{"compound": "gas-phase reaction WCl5 + Si(OH)(OSiH3)3 → W(OSi(OSiH3)3)Cl4 + HCl", "system": "second reactant: a molecular model of a lone silanol; surface modeled: silica", "method": "transition-state theory with Eckart tunneling on ωB97M-V//ωB97X-D3(BJ)", "remark": "not checked against measurements; overstated, as the saddle lies below the reactants; strong spin-orbit coupling is left out", "log10 of the per-collision reaction probability at 100 °C in the high-pressure limit": -5.3, "log10 of the per-collision reaction probability at 200 °C in the high-pressure limit": -5.7, "log10 of the per-collision reaction probability at 300 °C in the high-pressure limit": -6.0, "log10 of the per-collision reaction probability at 400 °C in the high-pressure limit": -6.1}